Simulation summary

formula, symmetry, case, method, remark, defect formation energy [eV]
hexagonal Li2IrSi3, #194, "point defect N_i^{0}, 36-atom cell, μ_i = μ_i(pure element)", MS-PBEl, doubtful: it includes the strain energy of another functional's geometry, 0.57